Calculated properties

* AuHf$_{2}$Pd$_{6}$ in #12: r²SCAN ρ × λ (worst axis) 17.6 ×10⁻¹⁶ Ω m²
* MnAl3 in P42/mnm: r²SCAN ρ × λ (worst axis) 140 ×10⁻¹⁶ Ω m²
* Hf$_{4}$N$_{3}$S in #194: r²SCAN ρ × λ (worst axis) 22.2 ×10⁻¹⁶ Ω m²
* SrMgZn2 in P63/mmc: r²SCAN ρ × λ (worst axis) 22.0 ×10⁻¹⁶ Ω m²